First-principles data

[r2SCAN] SrMnGe in P4/nmm: minimum swap energy ΔE_swap over pairs of unlike atoms = 3.37 eV
[r2SCAN] Cu2InAlS4 in I-4: mass density = 4.18 g/cc, energy above the convex hull of competing phases = 5 meV atom⁻¹, cohesive energy = 3.99 eV per atom
[r2SCAN+rVV10] CsLa2I7 in Cmmm: B0 = 20 GPa
[HSE06] LaAl3O6 in C2/c: cell volume per atom = 13.1 A^3/atom
[r2SCAN] Nb2BeGe in P2_1/m: G = 120 GPa, Young's modulus E = 296 GPa
[r2SCAN] BaAg3Ga2 in P6/mmm: formation energy = -0.21 eV per atom
[HSE06, of the electrons alone, at long wavelengths] Y2O2(O2) in C2/m: RI = 1.904, n_max − n_min = 0.116
[r2SCAN] IrGe4 in P3_121, S(i): binding energy of a single interstitial S atom = -1.14 eV, lattice volume expansion due to a single sulfur interstitial = 22.4 Å^3, change in total magnetization of the cell upon insertion of one S atom = 0.00 μB
[HSE06] pyrochlore Hg2Ni2OF6: calculated direct gap Eg^dir = 2.14 eV, calculated SOC-corrected band gap = 2.09 eV
[r2SCAN] MgCdTeSe in R3m: formation energy = -0.96 eV per atom
[HSE06] MgZrO3 in P2_1/c: calculated bandgap energy = 5.86 eV
[r2SCAN+rVV10] Bi7RuSb24S48 in Cm: magnetization M = 0.00 Bohr magnetons per atom
[RPBE] Y5NiS4 in C2/m: N adsorption energy (RPBE) = -1.66 eV
[r2SCAN+U] AlW3O8 in P-1: formation energy = -2.28 eV per atom
[r2SCAN] PdCr2O6 in Pnnm: B0 = 172 GPa
[r2SCAN] Er2(SeO3)3 in P-1: formation energy = -2.06 eV per atom